Calculated properties

Formula	Space group	Theory	Elastic shear modulus [GPa]	Elastic modulus [GPa]
Ti$_{4}$RuOs$_{3}$	R$\bar{3}$m	DFT-r2SCAN	138	351